DFT results

Formula & Space group & Case & Theory & Zn–Te nearest-neighbour bond length for charge +2 [Å] & Displacement of Zn from the lattice site in charge state +2 [Å] & Zn–Te nearest-neighbour bond length for charge 0 [Å] & Displacement of Zn from the lattice site in charge state 0 [Å] \\
\hline
ordered Mg₀.₇₅Cd₀.₂₅Te & P4̄3m & cadmium-site zinc, chemically ordered alloy & DD-RSH-CAM & 2.58 & 0.54 & 2.70 & 0.01 \\